DFT results

rev-vdW-DF2 run on Pt4Pd4Bi in I4/mmm finished: calculated electronic band gap = 0.00 eV
HSE06 run on NiCuSn6(10-10) slab in R-3, film 8.9 angstroms in thickness (remark: doubtful: the cells may differ in a second way, such as a distortion that only some of them made, so their differences needn't come from the stated change) finished: DOS within ~0.2 eV of EF = 0.355 states/eV per atom
TM run on HfZrN2O in I4mm (remark: doubtful: it includes the strain energy of another functional's geometry) finished: heat of formation = -2.16 eV atom⁻¹
PBEsol run on Ni3Si(1 0 0) slab in I4/mmm, film 8.7 angstroms in thickness finished: DOS within ~0.2 eV of EF = 1.089 states/eV per atom
r2SCAN run on PdCuGa(1 0 0) slab in I4mm, film 7.7 angstroms in thickness finished: DOS within ~0.2 eV of EF = 0.473 states/eV per atom
rVV10 run on Ca3Cu2O4Br2 in I4/mmm, neutral Ca interstitial, 33-atom cell, from the pure elements finished: defect formation energy = -0.63 eV
B1WC run on ZrVI6 in P-31m, selenium substitutional on iodine, 1 of 18 replaced (remark: not the ground state) finished: calculated widest DOS gap near the Fermi level EF = 1.458 eV, calculated ε(lowest unoccupied) − ε(highest occupied) = 1.458 eV, M_tot per cell = 8 μB, maximum site-projected spin moment = 2.537 μB
PBEsol run on YLu2Au5 in Amm2 (remark: doubtful: the cell and its end members may not have kept one structure) finished: mixing enthalpy with respect to P-62m Y3Au5 and P-62m Lu3Au5 = 1.389 meV/atom